Calculated properties

[PBE0-D3(BJ) on r2SCAN+rVV10 geometries] Zr2Al2O7 in the amorphous state, reaction Zr-O + H2 → Zr-H + H-O of one molecule with one Zr-O bond, one bond chosen for a low-lying TS, d(Zr–O) = 2.23 Å, ∠Zr–O–Zr = 87° and 146° from this bond, 7 O on the attacked Zr, 3 Zr on the leaving O (remark: a learned potential made the glass): computed gap of the cell at Γ (before the molecule comes) = 6.20 eV, computed gap of the cell at Γ (with the molecule beside it, before it reacts) = 6.32 eV, computed gap of the cell at Γ (at the transition state) = 5.77 eV, computed gap of the cell at Γ (in the product) = 5.84 eV
[PBE0-D3(BJ) on r2SCAN+rVV10 geometries] a-SiC:H (42 at.% H, Si₄₀C₄₄H₆₀), reaction Si-C + H2S → Si-SH + H-C of one molecule with one Si-C bond, at one 1.89 Å Si–C bond chosen for a low-energy product, with the attacked Si bonded to 4 C and the leaving C bonded to 1 H and 3 Si at 84°, 113° and 116° to the bond (remark: the glass is a bond-switching model): computed gap of the cell at Γ (before the molecule comes) = 4.57 eV, computed gap of the cell at Γ (with the molecule beside it, before it reacts) = 4.55 eV, computed gap of the cell at Γ (in the product) = 4.62 eV
[PBE0-D3(BJ) on r2SCAN+rVV10 geometries] Nb2O5 in the amorphous state, reaction Nb-O + H2 → Nb-H + H-O of one molecule with one Nb-O bond, attack at the Nb of one NbO6 unit, 2 Å bond taken as typical, leaving O shared by 2 Nb with a bridging angle of 163° (remark: a learned potential made the glass; reducing the cations instead may be far more favourable; the attacked bond doesn't fully break; a higher saddle may lie on the way): computed gap of the cell at Γ (at the transition state) = 4.35 eV
[PBE0-D3(BJ) on r2SCAN+rVV10 geometries] InGaZnO4 in the amorphous state, reaction In-O + H2 → In-H + H-O of one molecule with one In-O bond, for one 2.2 Å bond chosen for a low-energy transition state, attacked In bonded to 5 O, leaving O bonded to 2 Zn and 2 In at 103°, 104° and 105° to that bond (remark: a learned potential made the glass; reducing the cations instead may be far more favourable): computed gap of the cell at Γ (at the transition state) = 3.30 eV, computed gap of the cell at Γ (in the product) = 3.51 eV